DFT results

r²SCAN+rVV10 predicts that a top Zr atom (originally bonded to 6 F; already out on the surface, 6.4 Å from its lattice site) carrying 2 CH3 (the surface has 2 F fewer) on fluorinated monoclinic ZrO2(-111) surface at a F coverage of 18.0 nm⁻² (with surface reconstruction, 1.33 nm² surface cell) (remark: includes a rearrangement of the surface; the surface has many rebuilt forms, and lower ones may exist; the surface is metastable, as it has a lower form) has a q_Bader(Zr) of 2.48 e, a total Bader charge of the ligands of -0.90 e, an outward displacement of the Zr atom of -1.29 angstrom, a length of the shortest bond between Zr and a surface atom of 2.09 angstrom and a remaining back-bond count of the Zr atom to the surface of 4.
r²SCAN+rVV10 gives a top Zr atom (originally bonded to 6 F) carrying 1 CO on amorphous ZrF4 (1.39 nm² cell) (remark: one site of one small amorphous model) a q_Bader(Zr) of 2.88 e, a total Bader charge of the ligands of 0.06 e, an outward displacement of the Zr atom of 0.03 angstrom, a length of the shortest bond between Zr and a surface atom of 2.04 angstrom and a remaining back-bond count of the Zr atom to the surface of 5.